ωB97M-V/SMD//B3LYP-D4 predicts that the second transition state in the aqueous oxidation of the Ge-Si bond of Ge(OH)3-SiH3 (a cluster model of SiGe) by peracetic acid with HF (3 further explicit waters, etchant at 1 mol/L, its parts already together, multistep oxidation; at this point: Si-F forms and Ge-F breaks) has a Ge–Si(leaving group) Wiberg bond index of 0.89, a q_IAO(central Ge) of 1.29 e and an IAO-derived partial atomic charge on the Si being displaced of 0.52 e.

ωB97M-V/SMD//B3LYP-D4 gives the second transition state in the aqueous cleavage of the Ge-Si bond of Ge(SiH3)(OH)2-SiH3 (a cluster model of SiGe) by HF (6 further explicit waters, etchant at 1 mol/L, associative path; at this point: Ge-Si breaks) a Ge–Si(leaving group) Wiberg bond index of 0.08, a q_IAO(central Ge) of 1.35 e and an IAO-derived partial atomic charge on the Si being displaced of -0.26 e.

ωB97M-V/SMD//B3LYP-D4 gives the intermediate in the aqueous oxidation of the Ge-Si bond of GeH3-SiH3 (a cluster model of SiGe) by H2O2 with NH3 (3 further explicit waters, etchant at 1 mol/L, its parts already together, multistep oxidation; at this point: with the bond whole) a Ge–Si(leaving group) Wiberg bond index of 0.91, a q_IAO(central Ge) of 0.14 e and an IAO-derived partial atomic charge on the Si being displaced of 0.57 e.

ωB97M-V/SMD//B3LYP-D4 gives the second intermediate in the aqueous cleavage of the Ge-Si bond of Ge(OH)-Si at a corner of a ten-atom cage cut from silicon and capped with H, as on a (111) face, with Si elsewhere (a cluster model of SiGe) by OH⁻ (3 further explicit waters, etchant at 1 mol/L, associative path; at this point: with the bond broken and a new group on the center) a Ge–Si(leaving group) Wiberg bond index of 0.35, a q_IAO(central Ge) of 0.73 e and an IAO-derived partial atomic charge on the Si being displaced of -0.23 e.